B impurity at the bcc W Σ9 (221)[1-10] symmetric tilt GB (taking the place of tungsten atoms, 1.11 solute atoms per square nanometre) was studied in LAK + Landauer transport (remark: the same calculation in r2SCAN missed its lab check on pure metals' clean boundaries; may not be converged), where its solute-induced increase in specific grain boundary resistance equals 0.19 fΩ m², its specific resistance equals 2.36 fΩ m², its mean electron reflection probability equals 63.1 % and its Landauer conductance per unit area equals 0.2672 ×10¹⁵ S/m². O at the (221)[1-10] Σ9 STGB of fcc Ir (taking the place of iridium atoms, 1.13 solute atoms per square nanometre) was studied in PBEsol with spin–orbit coupling + Landauer transport (remark: the same calculation in r2SCAN missed its lab check on pure metals' clean boundaries; may not be converged), where its solute-induced increase in specific grain boundary resistance equals 0.036 fΩ m², its specific resistance equals 0.708 fΩ m², its mean electron reflection probability equals 57.0 % and its Landauer conductance per unit area equals 0.8049 ×10¹⁵ S/m².